First-principles data

Ru3Zr/a-Al2O3
functional: r2SCAN with HSE06 band edges
remark: a learned potential made the glass; doubtful
hole Schottky barrier: 4.179 eV

Ti3Ta/a-SiO2
functional: r2SCAN
remark: a learned potential made the glass
effective work function (EWF): 3.838 eV
separated-electrode WF: 3.528 eV
unrelaxed work of adhesion: 3.222 J m-2

interstitial H at the TiN(111)/GaN(10-10) interface, 3.03×10¹⁴ atoms/cm²
functional: r2SCAN
remark: the contact is strongly strained; the reference site may not be converged; a lone dopant may differ; an idealized interface; this method failed its lab check on Si and Ge
segregation energy from bulk GaN: -4.19 eV
segregation energy from bulk TiN: -3.43 eV
impurity transfer energy from bulk GaN to bulk TiN: -0.77 eV

S_P at the Au(001)/InP(001) interface, 0.72×10¹⁴ atoms/cm²
functional: r2SCAN
remark: the reference site may not be converged; an idealized interface; this method failed its lab check on Si and Ge
segregation energy from bulk InP: -0.65 eV

Ta2Si (101) grown on W5Si3 (100)
functional: r2SCAN+rVV10
work of separation: 3.46 J m-2
shortest interfacial contact distance: 2.50 Å
contact potential Vc: -0.36 eV

Ni (001)/HfGeO4 (112)
functional: r2SCAN+rVV10
metal–substrate distance: 1.48 Å

CuAu (101)/AlN (11−20)
functional: r2SCAN+rVV10
remark: this method failed its lab check
work of separation: 1.97 J m-2
min(W_sep, 2γ_metal): 1.97 J m-2
contact angle (CA): 66 °

a-B0.5Ga0.5O1.09N0.27/4H-SiC stack
functional: r2SCAN with hybrid band edges
remark: a learned potential made the glass
Ev(4H-SiC) - Ev(B0.5Ga0.5O1.09N0.27): 1.923 eV

ZrMo2 (100) grown on KNiF3 (100)
functional: r2SCAN+rVV10
remark: this method failed a lab check: work of separation
work of separation: 2.22 J m-2

I-42d CuGaS2(110) on F-43m CuCl(110)
functional: r2SCAN+rVV10
remark: this method missed its lab check
Ev(CuGaS2) - Ev(CuCl): -0.41 eV
Ec(CuGaS2) - Ec(CuCl): -0.02 eV

AlP (110) contacted by WN (10-10)
functional: r2SCAN+rVV10 with HSE06 band edges
remark: this method failed a lab check: a barrier's change between two metals on one substrate
electron Schottky barrier: 0.61 eV
hole Schottky barrier: 1.66 eV

Zr (0001)/B2O3 (01−11)
functional: r2SCAN+rVV10
remark: this method failed its lab check
work of separation: 1.34 J m-2
min(W_sep, 2γ_metal): 1.34 J m-2
contact angle (CA): 108 °